crystal & space group & system & theory & result \\
\hline
Hf2Ru6B & Fm-3m & on the lattice of Nb2Ru6B & r2SCAN & mean nearest-neighbour distance 2.226 Å; average Hf-site bond length (12 nearest neighbors) 2.795 Å \\
Ba & Im$\bar{3}$m & (001) in-plane biaxial strain of +3%, no out-of-plane cell relaxation & r2SCAN & mean nearest-neighbour distance 4.478 Å; shortest bond length from Ba to its first coordination sphere 4.478 Å; d$_{max}$ from Ba to its first coordination shell 4.478 Å \\
CuGaW$_{2}$O$_{6}$ & R3 & (0001) in-plane biaxial strain of +1.6%, no out-of-plane cell relaxation & r2SCAN & mean nearest-neighbour distance 1.977 Å; shortest bond length from W to its first coordination sphere 2.047 Å; d$_{max}$ from W to its first coordination shell 2.096 Å \\
MgPtSi & P4/nmm & in the MgNiSi lattice & PBEsol & mean nearest-neighbour distance 2.461 Å; average Pt-site bond length (4 nearest neighbors) 2.456 Å \\
PbGe$_{8}$Si$_{3}$ & P3m1 & shear strain of +0.75% between the [1$\bar{1}$00] and [11$\bar{2}$0] directions & r2SCAN & mean nearest-neighbour distance 2.444 Å; shortest bond length from Si to its first coordination sphere 2.397 Å; d$_{max}$ from Si to its first coordination shell 2.572 Å \\
RuAg3 & P-6m2 & on the lattice of RuRh3 & PBEsol & mean nearest-neighbour distance 2.649 Å; average Ag-site bond length (12 nearest neighbors) 2.674 Å \\
Ti4AgAl5 & P4/mmm & on the lattice of Ni4AgAl5 & r2SCAN & mean nearest-neighbour distance 2.541 Å; average Ti-site bond length (8 nearest neighbors) 2.542 Å \\
Ti$_{4}$MoWC$_{4}$ & Pm & (001) in-plane biaxial strain of +1.5%, no out-of-plane cell relaxation & r2SCAN & mean nearest-neighbour distance 2.125 Å; shortest bond length from Ti to its first coordination sphere 2.107 Å; d$_{max}$ from Ti to its first coordination shell 2.211 Å \\
Rb$_{2}$SeBr$_{6}$ & Fm$\bar{3}$m & in the Rb$_{2}$SeCl$_{6}$ lattice & HSE06 & mean nearest-neighbour distance 2.776 Å; average Br-site bond length (first coordination sphere) 2.536 Å \\
MoCuZn & P4mm & in the MoIrZn lattice & r2SCAN & mean nearest-neighbour distance 2.662 Å; average Cu-site bond length (12 nearest neighbors) 2.712 Å \\
LaCo2Ga2B & P4/mmm & +1.12% shear strain between [100] and [001] & r2SCAN & mean nearest-neighbour distance 2.287 Å; shortest bond length from Co to its first coordination sphere 2.004 Å; d$_{max}$ from Co to its first coordination shell 2.004 Å \\
Sn2S3Te & P3m1 & on the lattice of Zr2S3Te & r²SCAN+rVV10 & mean nearest-neighbour distance 2.643 Å; average Sn-site bond length (first coordination sphere) 2.597 Å \\
NbPt3 & P4/mmm & on the lattice of MoPt3 & PBEsol & mean nearest-neighbour distance 2.735 Å; average Nb-site bond length (12 nearest neighbors) 2.744 Å \\
CoPt$_{2}$NiSi$_{2}$ & R3m & (0001) in-plane biaxial strain of +1.5%, no out-of-plane cell relaxation & r2SCAN & mean nearest-neighbour distance 2.302 Å; shortest bond length from Ni to its first coordination sphere 2.257 Å; d$_{max}$ from Ni to its first coordination shell 2.339 Å \\
ScAu$_{4}$In & Cmmm & in the YAu$_{4}$In lattice & r2SCAN & mean nearest-neighbour distance 2.954 Å; average Sc-site bond length (10 nearest neighbors) 2.974 Å \\
Sc$_{3}$InN$_{4}$ & P4/mmm & uniaxially strained by +1.5% along [001], zero transverse strain & r2SCAN & mean nearest-neighbour distance 2.262 Å; shortest bond length from Sc to its first coordination sphere 2.244 Å; d$_{max}$ from Sc to its first coordination shell 2.357 Å \\